DFT results

At the r²SCAN+D3(BJ) level, Nb10 O3 Se1 in Amm2 (remark: doubtful: the cell and its end members may not have kept one structure) shows an energy of mixing from Nb5O2 and Nb5Se2 in the I4/mmm structure of 61.30 meV/atom.
According to r²SCAN+D3(BJ), Nb5 O1 Se1 in Cmmm (remark: doubtful: the cell and its end members may not have kept one structure) has an energy of mixing from Nb5O2 and Nb5Se2 in the I4/mmm structure of 82.61 meV/atom.